Relaxed structures from a DFT study of an N vacancy near the interface of SiO2 on the polar faces of Al0.25Ga0.75N

They can include metastable forms and reference structures, such as a clean host or a free molecule. Learned potentials proposed many of the starting structures, and made any amorphous part.

A periodic cell (Al20Ga59H6N74O73Si33, charge +3), relaxed in r2SCAN:
265
Lattice="11.4786 0 0 -0.4415 11.4701 0 0.8757 -0.6175 24.9292" pbc="T T T"
N 8.627 7.192 0.5
N 4.658 11.025 0.481
N 5.526 7.867 0.593
N 9.448 4.138 0.682
N 6.277 4.938 0.708
N 0.252 6.5 0.717
Ga 4.098 9.215 0.725
N 7.262 1.884 0.82
N 1.08 3.394 0.823
N 3.294 5.809 0.815
N 7.844 10.299 0.85
N 1.942 0.383 0.9
N 10.447 1.106 0.922
N 10.92 9.571 0.919
N 4.18 2.711 0.962
Ga 6.82 0.05 1.289
Ga 3.802 0.838 1.291
Ga 11.204 4.72 1.327
Ga 8.106 5.407 1.254
Ga 10.391 7.738 1.31
Ga 7.29 8.496 1.298
Ga 9.075 2.362 1.387
Ga 2.816 3.988 1.43
Al 5.055 6.189 1.398
Al 0.652 1.651 1.47
Ga 5.965 3.179 1.452
Al 9.563 10.837 1.452
Ga 1.93 7.048 1.562
Al 1.161 10.102 1.563
N 2.632 8.899 1.833
N 8.045 5.449 3.239
N 6.775 0.081 3.26
N 3.715 0.861 3.281
N 0.639 1.679 3.332
N 8.998 2.396 3.329
N 11.163 4.684 3.277
N 5.021 6.2 3.302
N 10.297 7.737 3.271
N 7.177 8.482 3.253
N 9.404 10.813 3.323
N 5.933 3.189 3.375
N 2.819 4.008 3.363
N 0.934 10.108 3.423
N 1.894 6.894 3.483
Al 2.127 8.729 3.818
Ga 9.411 4.191 3.945
Ga 8.581 7.197 3.94
Ga 1.922 0.394 3.995
Ga 10.344 1.129 3.962
Ga 7.266 1.903 3.978
Ga 4.126 2.709 3.964
Ga 1.03 3.456 3.983
Al 6.362 4.912 3.951
Al 3.259 5.722 4.014
Ga 0.096 6.425 4.006
Ga 10.682 9.538 3.995
Ga 7.659 10.289 3.959
Ga 5.109 -0.059 4.099
Al 5.747 7.693 4.078
N 2.43 8.768 5.741
N 6.337 4.981 5.83
N 5.432 8.03 5.83
N 1.946 0.387 5.903
N 10.327 1.126 5.888
N 7.198 1.842 5.903
N 4.128 2.662 5.893
N 0.998 3.468 5.906
N 9.447 4.221 5.885
N 3.26 5.749 5.88
N 0.159 6.457 5.936
N 8.517 7.254 5.877
N 10.751 9.52 5.907
N 7.624 10.323 5.9
N 4.613 11.038 5.928
Al 1.934 6.994 6.441
Ga 8.993 2.41 6.507
Ga 5.908 3.191 6.542
Ga 2.778 3.961 6.528
Al 11.181 4.701 6.532
Al 4.132 9.265 6.474
Ga 1.058 10.057 6.497
Ga 9.435 10.81 6.532
Al 6.805 0.106 6.566
Ga 3.68 0.888 6.578
Ga 0.607 1.656 6.553
Ga 8.091 5.464 6.575
Ga 5.013 6.215 6.606
Ga 10.296 7.755 6.56
Ga 7.215 8.535 6.591
N 1.934 6.985 8.329
N 6.768 0.125 8.429
N 8.979 2.401 8.411
N 2.811 3.932 8.442
N 11.186 4.678 8.397
N 4.182 9.25 8.371
N 1.075 10.112 8.449
N 9.44 10.791 8.444
N 3.68 0.91 8.491
N 0.649 1.598 8.474
N 5.87 3.244 8.476
N 8.038 5.457 8.509
N 10.276 7.787 8.479
N 7.142 8.5 8.515
N 5.067 6.26 8.551
Al 4.121 2.701 9.013
Ga 0.131 6.48 9.005
Ga 2.381 8.772 8.965
Al 1.958 0.385 9.12
Ga 10.309 1.123 9.054
Ga 7.216 1.93 9.091
Ga 1.032 3.407 9.121
Ga 9.421 4.179 9.09
Ga 3.263 5.71 9.093
Ga 7.672 10.303 9.084
Ga 4.564 11.056 9.09
Al 6.328 4.965 9.205
Ga 8.523 7.248 9.181
Al 5.421 8.03 9.207
Ga 10.786 9.56 9.151
N 4.087 2.756 10.832
N 10.302 1.139 10.941
N 0.161 6.508 10.919
N 2.365 8.701 10.879
N 7.258 1.936 11.023
N 9.432 4.121 10.988
N 7.703 10.308 10.979
N 2 0.41 11.054
N 0.994 3.328 11.052
N 3.201 5.747 11.06
N 8.539 7.256 11.102
N 10.836 9.602 11.133
N 4.532 11.042 11.055
N 6.313 4.954 11.15
N 5.343 8.099 11.176
Al 1.875 6.978 11.272
Ga 6.795 0.131 11.571
Ga 3.815 1.031 11.583
Al 0.554 1.554 11.635
Al 9.023 2.388 11.628
Ga 5.823 3.105 11.637
Ga 11.197 4.694 11.595
Ga 9.441 10.851 11.635
Ga 2.752 3.919 11.716
Ga 8.159 5.425 11.732
Ga 7.218 8.552 11.736
Al 3.942 9.353 11.697
Ga 1.19 10.069 11.652
Ga 10.335 7.76 11.808
Ga 4.969 6.24 11.865
O 5.077 1.974 13.052
O 2.639 9.747 13.112
O 11.706 0.945 13.238
H 2.817 3.844 13.231
O 6.928 -0.074 13.331
O 9.304 2.138 13.313
O 11.379 5.192 13.32
H 10.541 7.884 13.32
O 8.682 5.264 13.437
O 7.537 8.905 13.495
O 4.945 6.108 13.687
O 9.079 11.04 13.77
Si 10.292 1.088 14.026
Si 7.494 10.4 14.075
Si 10.072 5.264 14.254
Si 5.196 2.301 14.664
O 3.221 7.736 14.728
Si 2.942 9.317 14.706
O 6.358 3.453 14.791
O 4.326 10.105 14.902
Si 4.103 6.393 15.039
O 3.705 2.718 15.121
O 10.058 6.58 15.232
O 10.146 4.015 15.265
O 2.979 5.242 15.302
O 5.636 1.057 15.57
O 10.615 1.468 15.558
O 6.883 10.455 15.58
O 1.142 3.248 15.715
O 1.748 9.645 15.744
Si 2.68 3.741 15.839
Si 5.349 10.95 15.829
O 7.714 5.594 15.941
Si 11.059 2.971 16.058
Si 7.096 4.078 16.11
Si 8.889 6.686 16.328
O 5.004 6.594 16.413
O 8.513 8.27 16.538
O 10.727 9.758 16.556
O 8.116 3.012 16.782
Si 0.77 9.431 17.034
O 5.898 4.266 17.193
Si 9.325 9.436 17.327
O 4.84 10.642 17.32
O 3.02 3.706 17.402
O 10.617 3.096 17.623
O 0.805 7.905 17.639
Si 5.542 5.751 17.731
O 8.451 10.768 17.65
O 9.412 6.219 17.794
Si 9.062 2.979 18.113
O 1.238 10.487 18.199
O 6.864 6.264 18.587
Si 3.037 4.61 18.718
Si 5.287 -0.263 18.819
O 1.718 5.557 18.755
O 4.328 5.593 18.789
O 9.789 8.949 18.817
O 8.919 1.602 18.931
Si 8.369 0.098 18.976
O 4.356 1.057 19
Si 8.392 5.777 18.969
Si 1.265 7.09 18.975
O 8.555 4.169 19.111
O 6.786 0.163 19.163
O 2.57 7.918 19.463
Si 1.504 -0.399 19.71
O 4.368 9.943 19.734
O 1.957 1.135 19.91
O 3.142 3.479 19.87
Si 3.391 1.891 20.012
O 11.594 6.997 20.147
Si 9.811 9.859 20.162
O 11.017 10.925 20.192
O 8.473 10.742 20.277
O 8.923 6.46 20.351
Si 3.145 9.114 20.352
O 1.962 10.158 20.722
Si 10.233 7.165 20.985
O 9.967 8.732 21.305
O 4.104 1.817 21.469
O 3.574 8.407 21.761
O 5.996 0.06 22.163
O 10.316 6.519 22.548
Si 5.146 1.358 22.57
O 1.346 7.41 23.05
Si 2.731 8.196 23.094
O 5.993 2.618 23.227
O 5.968 8.462 23.165
O 8.879 3.933 23.308
O 11.578 4.239 23.34
O 2.814 4.915 23.314
O 7.725 6.131 23.331
O 1.658 0.483 23.377
O 10.377 1.833 23.401
O 5.464 5.695 23.401
Ga 6.069 10.32 23.369
O 7.806 10.815 23.529
Ga 1.136 5.672 23.631
O 8.664 8.286 23.576
Ga 7.118 4.013 23.687
Si 9.209 6.774 23.678
Si 6.418 7.051 23.738
O 10.416 10.229 23.672
O 4.2 0.696 23.785
Si 10.307 3.38 23.79
Ga 11.412 0.472 23.867
O 2.652 9.64 23.851
Si 8.925 9.808 24.009
Si 2.893 -0.215 24.066
Si 3.972 5.653 24.067
O 3.684 7.312 24.176
H 8.16 1.255 24.724
H 1.985 2.786 24.727
H 11.789 9.014 24.824
H 5.113 2.175 24.876

A periodic cell (Al20Ga59H6N74O73Si33, charge +1), relaxed in r2SCAN:
265
Lattice="11.4786 0 0 -0.4415 11.4701 0 0.8757 -0.6175 24.9292" pbc="T T T"
N 8.615 7.204 0.513
N 4.663 11.03 0.524
N 5.509 7.88 0.618
N 9.432 4.142 0.689
N 6.257 4.946 0.735
N 0.227 6.483 0.72
N 7.253 1.893 0.843
N 1.077 3.388 0.842
N 3.284 5.789 0.817
N 1.931 0.365 0.898
N 10.438 1.115 0.938
Ga 4.134 9.249 0.917
N 10.88 9.573 0.92
N 7.836 10.317 0.858
N 4.173 2.687 0.986
Ga 11.193 4.71 1.349
Ga 8.091 5.417 1.277
Ga 10.379 7.735 1.33
Ga 7.287 8.511 1.338
Ga 6.819 0.066 1.365
Ga 3.79 0.818 1.371
Ga 9.059 2.37 1.42
Al 5.034 6.202 1.438
Al 0.653 1.643 1.486
Ga 5.953 3.184 1.489
Ga 2.82 3.974 1.462
Al 9.55 10.844 1.474
Ga 1.909 7.03 1.557
Al 1.127 10.082 1.557
N 2.518 8.854 1.695
N 8.046 5.459 3.249
N 6.766 0.087 3.303
N 3.764 0.794 3.326
N 0.65 1.674 3.344
N 11.172 4.693 3.295
N 5.01 6.273 3.324
N 10.294 7.735 3.285
N 7.181 8.491 3.274
N 9.435 10.811 3.339
N 8.985 2.397 3.354
N 5.934 3.227 3.401
N 2.845 3.985 3.388
N 0.989 10.091 3.429
N 1.93 6.919 3.486
Al 2.321 8.781 3.781
Ga 8.534 7.223 3.945
Ga 1.961 0.383 3.992
Ga 10.347 1.134 3.968
Ga 7.213 1.869 3.988
Ga 4.161 2.622 3.975
Ga 1.048 3.455 3.986
Ga 9.402 4.197 3.95
Al 6.337 4.988 3.961
Al 3.278 5.724 4.016
Ga 0.126 6.453 4.005
Al 5.488 8.015 3.989
Ga 10.73 9.529 3.994
Ga 7.664 10.302 3.953
Ga 4.588 10.854 3.966
N 6.342 4.978 5.845
N 2.421 8.752 5.797
N 1.954 0.379 5.909
N 10.333 1.125 5.897
N 7.203 1.845 5.92
N 4.135 2.654 5.909
N 1.004 3.462 5.913
N 9.451 4.219 5.894
N 3.265 5.745 5.891
N 0.168 6.451 5.943
N 8.528 7.251 5.888
N 5.441 8.022 5.859
N 10.758 9.518 5.912
N 7.63 10.32 5.905
N 4.617 11.02 5.943
Al 1.941 6.997 6.44
Al 6.773 0.097 6.527
Ga 3.726 0.85 6.533
Ga 0.622 1.645 6.538
Ga 8.989 2.405 6.495
Ga 5.912 3.191 6.529
Ga 2.794 3.953 6.513
Al 11.186 4.696 6.521
Ga 10.299 7.75 6.544
Al 4.141 9.264 6.48
Ga 1.075 10.039 6.48
Ga 9.431 10.803 6.517
Ga 8.092 5.465 6.565
Ga 5.032 6.24 6.577
Ga 7.199 8.522 6.565
N 1.935 6.969 8.346
N 6.772 0.119 8.419
N 8.983 2.397 8.411
N 2.815 3.923 8.44
N 11.187 4.669 8.396
N 4.185 9.237 8.396
N 9.443 10.787 8.441
N 3.683 0.899 8.482
N 0.651 1.593 8.472
N 5.873 3.239 8.479
N 8.043 5.451 8.512
N 10.279 7.779 8.475
N 7.147 8.493 8.514
N 1.074 10.105 8.451
N 5.073 6.252 8.551
Ga 2.385 8.766 8.944
Ga 10.313 1.119 9.032
Al 4.124 2.686 8.989
Ga 0.13 6.471 8.989
Al 1.962 0.377 9.088
Ga 7.217 1.919 9.066
Ga 1.038 3.4 9.102
Ga 9.421 4.173 9.077
Ga 3.277 5.697 9.072
Ga 10.789 9.552 9.122
Ga 7.667 10.296 9.057
Ga 4.569 11.047 9.06
Al 6.328 4.959 9.189
Ga 8.523 7.246 9.164
Al 5.427 8.019 9.193
N 4.088 2.743 10.821
N 10.303 1.134 10.932
N 0.161 6.497 10.912
N 2.366 8.693 10.869
N 1.991 0.398 11.038
N 7.261 1.928 11.011
N 0.997 3.321 11.044
N 9.435 4.115 10.985
N 7.7 10.302 10.967
N 4.534 11.032 11.048
N 6.315 4.947 11.149
N 3.208 5.735 11.056
N 8.542 7.249 11.096
N 10.833 9.59 11.118
Al 1.88 6.966 11.225
N 5.348 8.09 11.178
Ga 3.803 1.01 11.527
Ga 6.793 0.126 11.552
Al 0.555 1.549 11.616
Al 9.022 2.38 11.611
Ga 5.827 3.096 11.615
Ga 11.201 4.687 11.579
Ga 1.186 10.054 11.611
Ga 9.44 10.842 11.587
Ga 2.756 3.909 11.701
Ga 8.161 5.418 11.718
Ga 7.222 8.546 11.721
Al 3.945 9.341 11.676
Ga 10.338 7.752 11.79
Ga 4.971 6.234 11.851
O 5.1 2.001 13.055
O 2.653 9.722 13.107
O 11.71 0.965 13.233
H 2.817 3.829 13.22
O 6.93 -0.074 13.319
O 9.3 2.142 13.304
O 11.373 5.175 13.315
H 10.546 7.875 13.303
O 8.673 5.268 13.436
O 7.543 8.907 13.486
O 4.944 6.124 13.686
O 9.081 11.046 13.777
Si 10.291 1.092 14.009
Si 7.5 10.404 14.058
Si 10.066 5.265 14.242
Si 5.211 2.316 14.656
Si 2.946 9.325 14.7
O 6.363 3.475 14.808
O 3.241 7.75 14.784
O 4.312 10.14 14.911
Si 4.116 6.398 15.042
O 3.72 2.722 15.133
O 10.057 6.582 15.226
O 10.145 4.027 15.273
O 2.987 5.248 15.304
O 10.617 1.476 15.545
O 5.661 1.076 15.571
O 6.887 10.455 15.565
O 1.149 3.254 15.712
O 1.735 9.65 15.727
Si 2.689 3.746 15.835
Si 5.361 10.967 15.82
Si 11.063 2.975 16.047
O 7.718 5.598 15.954
Si 7.106 4.081 16.125
Si 8.896 6.691 16.326
O 5.023 6.578 16.419
O 8.51 8.273 16.537
O 10.717 9.767 16.549
O 8.129 3.012 16.786
Si 0.763 9.438 17.02
O 5.919 4.259 17.222
Si 9.316 9.445 17.324
O 4.87 10.655 17.318
O 3.02 3.719 17.402
O 10.631 3.093 17.617
O 0.789 7.912 17.633
O 8.438 10.775 17.649
Si 5.554 5.748 17.743
O 9.423 6.228 17.792
Si 9.077 2.982 18.114
O 1.236 10.501 18.175
O 6.876 6.268 18.595
Si 3.04 4.617 18.721
Si 5.291 -0.25 18.817
O 1.724 5.57 18.752
O 4.335 5.596 18.796
O 9.781 8.959 18.81
O 8.931 1.605 18.931
Si 8.369 0.104 18.982
O 4.358 1.071 18.975
Si 8.409 5.788 18.973
Si 1.259 7.103 18.972
O 8.577 4.178 19.107
O 6.786 0.183 19.175
O 2.568 7.939 19.43
Si 1.503 -0.387 19.69
O 4.358 9.957 19.719
O 1.963 1.145 19.888
O 3.146 3.483 19.869
Si 3.402 1.893 20.011
O 11.592 6.999 20.144
Si 9.816 9.867 20.158
O 11.011 10.946 20.153
O 8.934 6.476 20.347
Si 3.14 9.122 20.345
O 8.474 10.745 20.275
O 1.95 10.164 20.697
Si 10.241 7.171 21.009
O 9.994 8.746 21.296
O 4.127 1.801 21.451
O 3.559 8.4 21.733
O 5.969 0.02 22.194
Si 5.141 1.336 22.588
O 10.29 6.531 22.556
O 1.344 7.377 23.016
Si 2.733 8.165 23.085
O 5.978 8.446 23.14
O 5.983 2.603 23.226
O 8.834 3.915 23.32
O 11.528 4.265 23.321
O 2.802 4.839 23.333
O 1.649 0.467 23.379
O 10.383 1.851 23.391
O 5.479 5.64 23.424
O 7.715 6.162 23.361
Ga 6.044 10.295 23.434
O 7.778 10.824 23.531
O 8.687 8.319 23.571
Ga 7.076 4.021 23.727
Ga 1.14 5.651 23.655
Si 9.194 6.804 23.702
O 10.391 10.267 23.655
O 4.173 0.701 23.784
Si 10.277 3.391 23.802
Si 6.382 7.05 23.77
O 2.639 9.628 23.806
Ga 11.408 0.494 23.897
Si 8.91 9.838 24.027
Si 2.884 -0.234 24.073
Si 3.964 5.603 24.065
O 3.684 7.241 24.087
H 8.14 1.251 24.748
H 1.995 2.786 24.747
H 11.751 9.02 24.826
H 5.097 2.127 24.9

A periodic cell (Al20Ga59H6N74O73Si33, net moment 1 μB), relaxed in r2SCAN:
265
Lattice="11.4786 0 0 -0.4415 11.4701 0 0.8757 -0.6175 24.9292" pbc="T T T"
N 8.636 7.182 0.502
N 5.566 7.815 0.594
N 4.658 10.988 0.611
N 9.444 4.132 0.691
N 6.272 4.912 0.733
N 0.25 6.48 0.729
N 1.079 3.381 0.849
N 3.293 5.771 0.825
N 1.923 0.363 0.905
N 10.438 1.108 0.945
N 7.262 1.878 0.86
N 10.881 9.571 0.917
N 7.838 10.304 0.873
N 4.173 2.678 0.993
Ga 8.096 5.408 1.268
Ga 10.39 7.729 1.321
Ga 7.289 8.487 1.331
Ga 6.808 0.053 1.388
Ga 3.793 0.801 1.373
Ga 9.06 2.363 1.423
Ga 11.203 4.712 1.351
Al 5.054 6.181 1.42
Al 0.653 1.639 1.491
Ga 5.956 3.165 1.492
Ga 2.825 3.971 1.466
Ga 4.358 9.224 1.479
Al 9.546 10.834 1.478
Ga 1.943 7.056 1.556
Al 1.14 10.076 1.552
N 2.519 8.865 1.718
N 8.054 5.454 3.247
N 6.734 0.08 3.335
N 3.731 0.85 3.333
N 11.172 4.699 3.299
N 5.021 6.24 3.313
N 10.309 7.733 3.283
N 7.239 8.478 3.278
N 9.418 10.819 3.345
N 0.635 1.688 3.351
N 8.977 2.396 3.361
N 5.935 3.224 3.409
N 2.836 4 3.395
N 0.953 10.121 3.429
N 1.943 6.934 3.502
Al 2.303 8.827 3.776
Ga 9.402 4.197 3.944
Ga 8.554 7.216 3.94
Al 5.491 8.033 3.858
Ga 7.647 10.299 3.947
Ga 1.946 0.398 3.99
Ga 10.338 1.136 3.966
Ga 7.203 1.861 3.991
Ga 4.152 2.647 3.973
Ga 1.045 3.465 3.984
Al 6.342 4.986 3.951
Al 3.284 5.737 4.007
Ga 0.143 6.461 3.998
Ga 10.714 9.535 3.986
Ga 4.503 10.894 3.995
N 6.341 4.988 5.842
N 5.423 8.05 5.779
N 2.394 8.759 5.819
N 1.944 0.391 5.916
N 10.325 1.132 5.902
N 7.199 1.858 5.929
N 4.128 2.671 5.915
N 0.999 3.472 5.917
N 9.448 4.225 5.895
N 3.26 5.756 5.891
N 0.16 6.456 5.946
N 8.524 7.253 5.89
N 10.744 9.526 5.912
N 7.621 10.331 5.908
N 4.608 11.051 5.979
Al 1.932 7.005 6.432
Al 4.127 9.28 6.443
Al 6.768 0.111 6.526
Ga 3.713 0.871 6.537
Ga 0.613 1.656 6.533
Ga 8.983 2.414 6.49
Ga 5.906 3.205 6.523
Ga 2.79 3.968 6.506
Al 11.18 4.704 6.515
Ga 5.03 6.269 6.535
Ga 10.292 7.756 6.535
Ga 7.177 8.528 6.525
Ga 1.061 10.049 6.472
Ga 9.42 10.809 6.509
Ga 8.089 5.472 6.556
N 1.928 6.974 8.349
N 6.77 0.13 8.423
N 8.977 2.407 8.411
N 2.808 3.932 8.439
N 11.18 4.676 8.395
N 4.182 9.242 8.378
N 9.435 10.795 8.44
N 3.672 0.912 8.491
N 0.642 1.604 8.472
N 5.867 3.249 8.48
N 8.038 5.457 8.508
N 5.071 6.265 8.529
N 10.272 7.786 8.471
N 7.136 8.499 8.492
N 1.064 10.116 8.451
Ga 2.381 8.778 8.92
Ga 10.305 1.128 9.024
Al 4.118 2.698 8.984
Ga 0.121 6.478 8.978
Ga 7.658 10.3 9.04
Ga 4.562 11.053 9.038
Al 1.951 0.386 9.079
Ga 7.21 1.93 9.059
Ga 1.033 3.411 9.095
Ga 9.415 4.181 9.071
Ga 3.278 5.707 9.053
Ga 8.512 7.255 9.146
Ga 10.781 9.558 9.108
Al 6.321 4.972 9.173
Al 5.421 8.028 9.173
N 4.082 2.752 10.819
N 10.297 1.142 10.929
N 0.155 6.505 10.906
N 2.362 8.705 10.853
N 1.979 0.404 11.034
N 7.255 1.936 11.007
N 0.993 3.33 11.041
N 9.43 4.123 10.982
N 3.207 5.744 11.045
N 7.692 10.306 10.955
N 4.528 11.038 11.037
N 6.309 4.957 11.14
N 8.534 7.256 11.084
N 10.825 9.595 11.111
Al 1.878 6.976 11.192
N 5.343 8.097 11.168
Ga 6.786 0.132 11.538
Ga 3.792 1.012 11.5
Al 0.548 1.558 11.609
Al 9.014 2.388 11.604
Ga 5.821 3.104 11.608
Ga 11.197 4.696 11.57
Ga 1.178 10.057 11.589
Ga 9.432 10.848 11.566
Ga 2.752 3.92 11.695
Ga 8.155 5.427 11.706
Ga 7.216 8.553 11.709
Al 3.94 9.347 11.663
Ga 4.966 6.242 11.841
Ga 10.331 7.758 11.777
O 5.104 2.015 13.053
O 2.659 9.717 13.102
O 11.706 0.985 13.23
H 2.814 3.848 13.214
O 6.926 -0.07 13.307
O 9.29 2.152 13.3
O 11.367 5.177 13.309
H 10.531 7.876 13.292
O 8.667 5.278 13.429
O 7.54 8.914 13.476
O 4.942 6.126 13.68
O 9.078 11.056 13.773
Si 10.284 1.102 14.001
Si 7.5 10.412 14.045
Si 10.06 5.271 14.233
Si 5.212 2.321 14.652
Si 2.949 9.325 14.695
O 6.363 3.48 14.81
O 3.245 7.751 14.788
O 4.313 10.142 14.914
Si 4.119 6.399 15.039
O 3.72 2.725 15.135
O 10.054 6.588 15.218
O 10.143 4.036 15.27
O 2.991 5.25 15.31
O 10.611 1.485 15.538
O 5.659 1.079 15.567
O 6.891 10.463 15.555
O 1.147 3.26 15.71
O 1.736 9.646 15.721
Si 2.689 3.748 15.838
Si 5.365 10.97 15.818
O 7.718 5.602 15.95
Si 11.06 2.982 16.041
Si 7.107 4.085 16.123
Si 8.896 6.695 16.322
O 5.029 6.579 16.415
O 8.511 8.276 16.536
O 10.723 9.763 16.55
O 8.131 3.016 16.783
Si 0.771 9.433 17.021
O 5.922 4.261 17.223
Si 9.321 9.447 17.326
O 4.89 10.651 17.317
O 3.017 3.716 17.406
O 10.63 3.097 17.613
O 0.8 7.906 17.633
O 8.441 10.777 17.647
Si 5.558 5.75 17.742
O 9.426 6.226 17.784
Si 9.077 2.986 18.113
O 1.246 10.501 18.168
O 6.88 6.273 18.587
Si 3.048 4.609 18.73
Si 5.299 -0.262 18.82
O 1.733 5.563 18.762
O 4.339 5.595 18.793
O 9.784 8.961 18.809
O 8.929 1.608 18.926
Si 8.374 0.103 18.987
O 4.366 1.061 18.96
Si 8.413 5.794 18.971
Si 1.267 7.098 18.979
O 8.578 4.183 19.102
O 6.793 0.175 19.185
O 2.574 7.936 19.433
Si 1.516 -0.388 19.687
O 4.36 9.944 19.713
O 1.981 1.142 19.884
O 3.176 3.472 19.872
Si 3.428 1.878 20.018
O 11.591 6.992 20.136
O 11.02 10.95 20.137
Si 9.829 9.868 20.161
O 8.938 6.488 20.335
O 8.489 10.75 20.275
Si 3.146 9.113 20.361
O 1.956 10.161 20.692
Si 10.246 7.168 21.015
O 10.014 8.748 21.292
O 4.168 1.763 21.442
O 3.556 8.391 21.742
O 5.928 -0.071 22.261
O 10.285 6.521 22.545
Si 5.154 1.286 22.611
O 1.347 7.361 23.01
Si 2.745 8.143 23.107
O 5.992 8.397 23.091
O 6.011 2.555 23.223
O 8.837 3.896 23.317
O 11.525 4.274 23.324
O 2.805 4.783 23.349
O 7.718 6.145 23.333
O 1.639 0.435 23.374
O 10.403 1.852 23.381
O 5.486 5.588 23.425
Ga 5.981 10.205 23.541
O 8.704 8.309 23.575
O 10.352 10.28 23.641
O 7.718 10.788 23.573
Ga 7.074 4.009 23.724
Ga 1.162 5.639 23.67
Si 9.187 6.788 23.698
O 4.146 0.714 23.802
Si 10.283 3.387 23.805
Si 6.374 7.025 23.778
O 2.63 9.615 23.807
Ga 11.403 0.485 23.907
Si 8.882 9.83 24.042
Si 2.876 -0.251 24.083
Si 3.967 5.569 24.068
O 3.672 7.186 24.074
H 8.133 1.221 24.765
H 2.004 2.783 24.755
H 11.747 9.017 24.823
H 5.097 2.123 24.908
